Simulation summary

[PBEsol ΔSCF on r²SCAN+rVV10 geometries] clean p(2×2)-reconstructed Si0.5Ge0.5(100) surface with asymmetric dimers, C atom (bonded to 2 H and C, and to Si of the surface) of intact adsorbed C2H4, adsorbed at an areal density of 0.82/nm² (remark: not checked against measurements; one random arrangement of the alloy): C 1s core-electron binding energy shift (ΔCEBE) relative to C bound to 2 H and C in an isolated C2H4 molecule = -2.13 eV
[HSE06 ΔSCF on r²SCAN+rVV10 geometries] hydroxyl-covered m-HfO2(-111) with terminal OH at 2.3/nm², bridging OH at 2.3/nm² and H2O at 2.3/nm², C atom (in C9H17N2Zr; bonded to H, 2 C and Zr; one of 5 alike) of the adsorbed product of the step O-H* + ZrCp(NMe2)3 → O-Zr(C5H5)(NMe2)2* + HNMe2, adsorbed at an areal density of 0.76/nm² (remark: not checked against measurements; the product may have lower forms): C 1s XPS binding-energy shift vs. the C with H, 2 C and Zr neighbors in gas-phase CpZr(NMe2)3 = -0.49 eV
[HSE06 ΔSCF on r²SCAN+rVV10 geometries] β-Si3N4(0001) with 6.0 OH and 6.0 NH per nm², C atom (in C8H25N4Ti; bonded to 3 H and N; one of 8 alike) of reacted Ti(NMe2)4 (turned into C8H25N4Ti (with H from the slab, on O)), coverage 0.67 per nm² (remark: not checked against measurements; the surface is metastable, as it has a lower form; other products may be lower): shift of the C 1s binding energy relative to C bonded to 3 H and N in gaseous Ti(NMe2)4, mean over 8 alike atoms = -0.07 eV
[HSE06 ΔSCF on r²SCAN+rVV10 geometries] H-covered Ge(100)-p(2×1) with all dimers doubly occupied (one H per dimer Ge), C atom (in C6H14N; bonded to H, N and 2 C; one of 2 alike) of the adsorbed product of the step Ge-H* + SiH3(NiPr2) → Ge-NiPr2* + SiH4, adsorbed at an areal density of 0.78/nm² (remark: not checked against measurements; the product may have lower forms): core-level C 1s binding-energy shift (relative to C bonded to H, N and 2 C in gaseous SiH3(NiPr2)) = -1.24 eV
[HSE06 ΔSCF] nitrided SiO2 on the 4H-SiC{0001} faces, C atom (bonded to 2 H at 1.08 to 1.10 Å and 2 Si at 1.96 to 1.99 Å; bonded to the added H; 0.7 Å into the amorphous SiO2 from the interface at the Si face (0001) of 4H-SiC) at interstitial H (charge +1; 1.1 Å into the amorphous SiO2 from the interface at the Si face (0001) of 4H-SiC) in a stack (remark: atoms' shifts narrowly missed their lab check; one small model of the interface): defect-induced shift in the C 1s binding energy of the same atom = 0.47 eV
[PBEsol ΔSCF on r²SCAN+rVV10 geometries] α-cristobalite SiO2(101) with 4.9 Q³ silanols/nm², C atom (in C5CrO5; bonded to O and Cr; C-O 1.15 Å, C-Cr 1.83 Å) of the adsorbed product of the step Cr(CO)6 → Cr(CO)5* + CO, adsorbed at an areal density of 0.61/nm² (remark: not checked against measurements; the product may have lower forms; less sure, as electrons probably drifted into a level that the hole pulls down): C 1s CLS vs. gaseous Cr(CO)6 (C site bonded to O and Cr) = -1.59 eV
[r²SCAN ΔSCF on r²SCAN+rVV10 geometries] a-Al2O3 functionalized with OH at 7.2 groups/nm², C atom (bonded to H, O and 2 C; one of 4 alike) of intact adsorbed Ti(OiPr)4, adsorbed at an areal density of 0.45/nm² (remark: not checked against measurements; one small patch, and a learned potential made the glass; the surface is metastable, as it has a lower form; a bond of the surface opens): core-level C 1s binding-energy shift (relative to C bonded to H, O and 2 C in gaseous Ti(OiPr)4) = -0.09 eV, initial-state part of the C 1s shift (relative to C bonded to H, O and 2 C in gaseous Ti(OiPr)4) = 0.66 eV, final-state (screening) part of the C 1s shift (relative to C bonded to H, O and 2 C in gaseous Ti(OiPr)4) = -0.75 eV
[CCSD(T) with a fixed core hole on r²SCAN+rVV10 geometries] gaseous butanethiol (BuSH), C atom (bonded to 2 H, C and S), molecule in isolation: C 1s chemical shift referenced to the carbon atom bonded to 4 H in the free CH4 molecule = 0.37 eV
[PBEsol ΔSCF on r²SCAN+rVV10 geometries] clean (110)-oriented InP surface, C atom (in C2H6In; bonded to 3 H and In; C-In 2.17 Å) of reacted InMe3 (split into C2H6In (on In and P) and CH3 (on P)), adsorbed at an areal density of 0.68/nm² (remark: not checked against measurements; other products may be lower): C 1s CLS (ref.: C bonded to 3 H and In in InMe3 gas) = -1.36 eV
[RPBE ΔSCF on r²SCAN+rVV10 geometries] Ir(111) slab with a p(2×2) array of O adatoms in threefold fcc positions (¼ monolayer), C atom (bonded to 3 H and B; one of 3 alike) of intact adsorbed BMe3, adsorbed at an areal density of 0.98/nm² (remark: not checked against measurements): core-level C 1s binding-energy shift (relative to C bonded to 3 H and B in gaseous BMe3, after adding the adsorbate-free surface's work function) = -2.37 eV
[HSE06 ΔSCF on r²SCAN+rVV10 geometries] clean Si(100)-p(2×2) with buckled dimers, C atom (bonded to H and 2 C, and to Si of the surface; one of 2 alike) of intact adsorbed aniline, adsorbed at an areal density of 0.85/nm² (remark: not checked against measurements): C 1s core-level shift (CLS) vs. C bonded to H and 2 C in gas-phase aniline, averaged over 2 such atoms = -0.24 eV
[PBEsol ΔSCF on r²SCAN+rVV10 geometries] bare w-ZnO(10-10), C atom (in C2H5S; bonded to 2 H, C and S) of reacted EtSH (split into C2H5S (on Zn) and H (on O)), adsorbed at an areal density of 0.75/nm² (remark: not checked against measurements; other products may be lower): C 1s binding energy shift referenced to C bonded to 2 H, C and S in gaseous ethanethiol = -1.28 eV
[PBEsol ΔSCF on HSE06 geometries] Al2O3 on 4H-SiC(0001), C atom (bonded to 1 H at 1.11 Å and 3 Si at 1.93 to 1.94 Å; bonded to the added H; 3.9 Å into the 4H-SiC from the interface at the Si face (0001) of 4H-SiC) at interstitial H (charge +1; 4.6 Å into the 4H-SiC from the interface at the Si face (0001) of 4H-SiC) in a stack (remark: atoms' shifts narrowly missed their lab check; one small model of the interface): C 1s BE shift (reference: mean peak position inside defect-free 4H-SiC) = 1.41 eV, C 1s binding energy shift due to initial-state effects, relative to the line averaged over the 4H-SiC interior before the defect is introduced = 1.39 eV, final-state term of ΔBE(C 1s) vs. avg. BE inside defect-free 4H-SiC = 0.02 eV
[PBEsol ΔSCF on r²SCAN+rVV10 geometries] bare monoclinic ZrO2(-111), C atom (in C12H10Co2O6; bonded to H, C and 2 Co) of reacted dicobalt hexacarbonyl tert-butylacetylene (rearranged), coverage 0.75 per nm² (remark: not checked against measurements; other products may be lower): core-level C 1s binding-energy shift (relative to C bonded to H, C and 2 Co in gaseous CCTBA) = -0.29 eV
[r²SCAN ΔSCF] 4H-SiC (P63mc), Si on C's site next to Si on C's site, 4H polytype, charge +2, on the C site with 4 Si at 1.88 to 1.90 Å, atom: C with 4 Si at 1.89 to 1.92 Å, 3.3 Å from the defect (remark: such values missed their lab check): C 1s BE shift referenced to the same crystallographic site in the pristine host = 0.97 eV, C 1s BE shift referenced to the mean over C sites in the pristine host = 0.94 eV, initial-state term of ΔE_B(C 1s) (defective minus perfect crystal, same site) = 1.17 eV, final-state contribution to the C 1s core-level shift relative to the same site in the perfect crystal = -0.20 eV
[RPBE ΔSCF on r²SCAN+rVV10 geometries] clean W(110), C atom (bonded to 3 H and N; C-N 1.46 Å; one of 4 alike) of intact adsorbed Sn(NMe2)4, adsorbed at an areal density of 0.88/nm² (remark: not checked against measurements; at best metastable, as a reacted form is lower): C 1s BE shift vs. C bonded to 3 H and N in Sn(NMe2)4(g) (WF of adsorbate-free surface added) = -1.03 eV